Au-Al compound AuAl (space group P21/m), Al-rich by 0.2 at.%, β = 92°
functional: PBEsol + dilute-defect thermodynamics
remark: the same calculation in r2SCAN missed its lab check on diffusion in compounds
effective activation energy at 300 °C of diffusion by the Al vacancy, formation plus migration (across (100)): 2.35 eV
effective activation energy at 300 °C of diffusion by the Au interstitial, formation plus migration (across (100)): 3.17 eV